Calculated properties

formation of the NH3⁺/GeCl2⁻ ion pair in electron collisions with free GeCl2(NH3) molecules
functional: CCSD(T)//ωB97X-D3(BJ)
remark: not checked against measurements
0 K thermochemical threshold energy: 9.54 eV

gas-phase dissociative ionization e⁻ + TiCl3(OMe) → TiCl3 + OCH3⁺ (rearranged) + 2 e⁻
functional: PBE0-D3(BJ)//ωB97X-D3(BJ)
remark: not checked against measurements
0 K thermochemical threshold energy: 11.24 eV

the gas-phase dissociative ionization e⁻ + Ru(CO)3(py) → Ru(CO)2(py) + CO⁺ + 2 e⁻, py: pyridine
functional: B2GP-PLYP-D3(BJ)//ωB97X-D3(BJ)
remark: not checked against measurements
0 K thermochemical threshold energy: 15.79 eV

gas-phase dissociative ionization e⁻ + IrMeF → IrF⁺ + CH3 + 2 e⁻
functional: PBE0-D3(BJ)//ωB97X-D3(BJ)
remark: not checked against measurements; a ground state's spin is unsure
0 K thermochemical threshold energy: 12.20 eV

GeH(OH)⁺ + H + 2e⁻ channel in electron ionization of gaseous GeH2(OH)
functional: B2GP-PLYP-D3(BJ)//ωB97X-D3(BJ)
remark: not checked against measurements
0 K thermochemical threshold energy: 10.72 eV

Zr(OH)⁺ + Cl + 2e⁻ channel in electron ionization of gaseous ZrCl(OH)
functional: PBE0-D3(BJ)//ωB97X-D3(BJ)
remark: not checked against measurements; a ground state's spin is unsure
0 K thermochemical threshold energy: 11.35 eV

electron-induced dipolar dissociation of gaseous CHF2CF2 into F⁻ and CHF2CF⁺, parent molecule: 1,1,2,2-tetrafluoroethyl radical
functional: PBE0-D3(BJ)//ωB97X-D3(BJ)
remark: not checked against measurements
0 K thermochemical threshold energy: 11.58 eV

gas-phase dissociative ionization e⁻ + MoCl5(OMe2) → MoCl5⁺ + Me2O + 2 e⁻
functional: ωB97M-V//ωB97X-D3(BJ)
remark: not checked against measurements; far from the other functionals
0 K thermochemical threshold energy: 10.13 eV